First-principles data

MnS3O9 [Cc] by r²SCAN+U -> S–O nearest-neighbor distance 1.42 Å, Mn–O nearest-neighbor distance 2.11 Å
Cu2Se [P4212] by DFT (r2SCAN) -> Cu–Se nearest-neighbor distance 2.33 Å
Fe2RuBr8 [C2/m] by r²SCAN+U+rVV10 -> Fe–Br nearest-neighbor distance 2.31 Å, Ru–Br nearest-neighbor distance 2.53 Å
Na2Cu(CO3)2·3H2O [P21/c] by r²SCAN+U+rVV10 -> H–O nearest-neighbor distance 0.97 Å, C–O nearest-neighbor distance 1.25 Å, Cu–O nearest-neighbor distance 1.95 Å, Na–O nearest-neighbor distance 2.32 Å
La2SnSb [Cmcm] by r²SCAN+rVV10 -> Sn–Sn nearest-neighbor distance 3.11 Å, La–Sb nearest-neighbor distance 3.13 Å
CuScOSe [P2221] by DFT (r2SCAN) -> Sc–O nearest-neighbor distance 2.12 Å, Cu–Se nearest-neighbor distance 2.22 Å
Cd(NO3)(OH)·H2O [Pbca] by r²SCAN+rVV10 -> H–O nearest-neighbor distance 0.97 Å, N–O nearest-neighbor distance 1.23 Å, Cd–O nearest-neighbor distance 2.16 Å
U2RuPt3Si4 [P-4m2] by DFT (r2SCAN) -> Pt–Si nearest-neighbor distance 2.40 Å, Ru–Si nearest-neighbor distance 2.46 Å, U–Si nearest-neighbor distance 3.18 Å
Y2Cu3Ag [P4mm] by DFT (r2SCAN) -> Cu–Cu nearest-neighbor distance 2.77 Å, Y–Cu nearest-neighbor distance 2.78 Å, Cu–Ag nearest-neighbor distance 2.81 Å
Np(IO3)4 [P42/n] by r²SCAN+rVV10 -> I–O nearest-neighbor distance 1.80 Å, Np–O nearest-neighbor distance 2.34 Å
Mg3Ir4Al [P4/mmm] by DFT (r2SCAN) -> Ir–Al nearest-neighbor distance 2.59 Å, Mg–Ir nearest-neighbor distance 2.66 Å
La2NiAl [R3m] by DFT (r2SCAN) -> Ni–Al nearest-neighbor distance 2.58 Å, La–Ni nearest-neighbor distance 3.02 Å, La–Al nearest-neighbor distance 3.06 Å
TlPt(SO4)2 [C2/m] by DFT (r2SCAN) -> S–O nearest-neighbor distance 1.45 Å, Pt–O nearest-neighbor distance 2.03 Å, Tl–O nearest-neighbor distance 2.96 Å
Y3RhIr2ZnIn2 [Amm2] by DFT (r2SCAN) -> Rh–Zn nearest-neighbor distance 2.64 Å, Rh–In nearest-neighbor distance 2.72 Å, Ir–Zn nearest-neighbor distance 2.76 Å, Y–Ir nearest-neighbor distance 2.93 Å, Y–Rh nearest-neighbor distance 2.93 Å
K2InBiO [P21/m] by r²SCAN+rVV10 -> In–O nearest-neighbor distance 2.04 Å, K–O nearest-neighbor distance 2.53 Å, In–Bi nearest-neighbor distance 2.92 Å
Mg2ScCl6 [P-1] by r²SCAN+rVV10 -> Mg–Cl nearest-neighbor distance 2.48 Å, Sc–Cl nearest-neighbor distance 2.55 Å